Calculated properties

(100)-oriented matlockite-type TbOCl surface, slab thickness = 5.8 Å
functional: HSE
remark: doubtful
calculated E$_{g}$: 5.00 eV

VMo2 (C2/m), (001) surface, 8.7 Å film
functional: r²SCAN
calculated E$_{g}$: 0.00 eV

CsScCdBr6 (P312), (11-20) surface, 7.0 Å film
functional: HISS
calculated E$_{g}$: 5.20 eV

orthorhombic NbSiC$_{2}$ (Pmn2$_{1}$)
functional: HSE
calculated E$_{g}$: 0.00 eV

monoclinic Hf$_{4}$NO (P2$_{1}$/c)
functional: HISS
calculated E$_{g}$: 0.00 eV

(010)-oriented monoclinic In$_{5}$AsSb$_{4}$ surface (Cm), slab thickness = 4.6 Å
functional: HISS+SOC
calculated E$_{g}$: 1.80 eV

(11$\bar{2}$0)-oriented rhombohedral AlZnPdBa surface (R3m), slab thickness = 4.4 Å
functional: WC
calculated E$_{g}$: 0.00 eV

MgSc6Ir5 (Immm)
functional: HSE
calculated E$_{g}$: 0.00 eV

(110)-oriented tetragonal CuWTi$_{2}$ surface (P4/mmm), slab thickness = 4.5 Å
functional: HSE
calculated E$_{g}$: 0.00 eV

tetragonal InTi$_{8}$ (I4/mmm)
functional: HSE
calculated E$_{g}$: 0.00 eV

rhombohedral PdPt$_{2}$Co (R$\bar{3}$m)
functional: PBEsol+DMFT
calculated E$_{g}$: 0.00 eV

(001)-oriented orthorhombic RbSb surface (P2$_{1}$2$_{1}$2$_{1}$), slab thickness = 12.7 Å
functional: sX-LDA
calculated E$_{g}$: 0.96 eV
measured: bulk RbSb (P212121): band gap 0.88 eV